DFT results

| Crystal | Space group | Case | Method | Work function φ [eV] |
|---|---|---|---|---|
| PtPd₄Ni₄(110) surface | #139 | 11.3 Å film | r2SCAN | 4.90 |